DFT results

Calculations on the reaction CH2CN* + O* → CHCN* + OH* on Ni(111) with harmonic transition-state theory on r²SCAN+rVV10//rev-vdW-DF2 (remark: the same calculation in rev-vdW-DF2 missed its lab check on barriers) yield a log10 of the forward rate constant in site⁻¹ s⁻¹ at 200 °C and unit coverages of 1.4, a log10 of the forward rate constant in site⁻¹ s⁻¹ at 300 °C and unit coverages of 3.4, a log10 of the forward rate constant in site⁻¹ s⁻¹ at 400 °C and unit coverages of 4.8 and a log10 of the site-normalized backward rate constant in s⁻¹ at unit coverages, 300 °C of 5.0.

Calculations on AlH2F* → AlH2* + F* on Mo(110) with harmonic transition-state theory on rev-vdW-DF2 (remark: this method missed its lab check on barriers) yield a log10 of the forward rate constant in s⁻¹ at 200 °C of 1.7, a log10 of the forward rate constant in s⁻¹ at 300 °C of 3.6, a log10 of the forward rate constant in s⁻¹ at 400 °C of 5.0, a log10 of the site-normalized backward rate constant in s⁻¹ at unit coverages, 300 °C of 10.2 and a log10 of the reactive sticking coefficient at 300 °C of 0.0.

Calculations on the reaction Ir(cod)(Cp)* → Ir(cyclo[CCH2CH2CHCHCH2CH2CH])(Cp)* + H* on Ir(111) (cod: 1,5-cyclooctadiene) with harmonic transition-state theory on RPBE//rev-vdW-DF2 (remark: the reactant is unbound in this method, so this means little) yield a log10 of the forward rate constant in s⁻¹ at 200 °C of -2.0, a log10 of the forward rate constant in s⁻¹ at 300 °C of 0.5 and a log10 of the forward rate constant in s⁻¹ at 400 °C of 2.2.

With harmonic transition-state theory on optB88-vdW//rev-vdW-DF2, we obtain for the reaction Si2H6* + Br* → SiH3SiH2* + HBr* on Si-terminated Mo3Si(110) (remark: the same calculation in rev-vdW-DF2 missed its lab check on barriers; an adsorbate has partly split) a log10 of the forward rate constant in site⁻¹ s⁻¹ at 200 °C and unit coverages of 3.7, a log10 of the forward rate constant in site⁻¹ s⁻¹ at 300 °C and unit coverages of 5.5, a log10 of the forward rate constant in site⁻¹ s⁻¹ at 400 °C and unit coverages of 6.8 and a log10 of the site-normalized backward rate constant in s⁻¹ at unit coverages, 300 °C of 10.8.